Compound, Space group, Case, Method, Remark, Result
Nb6MnAl intermetallic, Pm-3, -, r2SCAN+rVV10, -, DOS near EF (about ±0.4 eV) 0.694 states/eV per atom
CaNi4Si6 (calcium nickel silicide), I-42m, -, LDA, -, DOS near EF (about ±0.4 eV) 0.358 states/eV per atom
skutterudite Ru4SrSb12, -, -, LDA, -, DOS near EF (about ±0.4 eV) 0.665 states/eV per atom
Y3Ru2Ni, P4/mmm, -, HSE06, -, DOS near EF (about ±0.4 eV) 0.366 states/eV per atom
V3WMn4 intermetallic, Pmmm, "nickel substituting for manganese (next to 6 Mn, 6 V and 2 W), substitution level 1/16", r2SCAN, -, DOS near EF (about ±0.4 eV) 0.599 states/eV per atom
In4NP2As, Pmm2, "neutral interstitial hydrogen atom, 32-atom supercell", r2SCAN, -, DOS near EF (about ±0.4 eV) 0.117 states/eV per atom
D022 niobium trialuminide, -, "cadmium substituting for aluminum (site 2 of 2), substitution level 1/27", r2SCAN+D3(BJ), -, DOS near EF (about ±0.4 eV) 0.208 states/eV per atom
Cr9Ru4, R-3m, "Mn substituting for Ru (16-fold site), 1 in 16", r2SCAN, doubtful, DOS near EF (about ±0.4 eV) 0.974 states/eV per atom; spin polarisation in the vicinity of the Fermi level -1.61 %; net spin magnetisation per cell 1.382 Bohr magnetons; highest spin magnetic moment among all atomic sites 3.527 Bohr magnetons